[GGA-PBEsol] RbAuSe [Cmcm], -1% biaxial strain in the (001) plane: d_max from Rb to its first coordination shell = 4.075 angstrom, out-of-plane strain ε_⊥ for the (001) orientation = 0.934 %